- CuCrO₂ in #12, uniaxial strain ∥ [001]: +2.4%, transverse dimensions constant: r2SCAN electron band mass 0.85 mₑ